A Hf atom (bonded to 4 O at 1.99 to 2.26 Å and 1 Ti at 3.10 Å; 2.5 Å into the monoclinic HfO2(001) from the electrode's outer plane) in a stack of TiN(111)/HfO2(001)/TiN(111) heterostructure with HfO2 in the monoclinic phase was studied in PBEsol ΔSCF on r2SCAN geometries (remark: atoms' shifts narrowly missed their lab check; one small model of the interface; a final state screened by an electron from the metal, up to 1 eV under the poorly screened one; the oxide's binding energies are probably too high), where its difference of the Hf 4f binding energy from that of gaseous HfF4 (the solid's counted from the Fermi level, and the gas's from the vacuum level) equals -9.17 eV.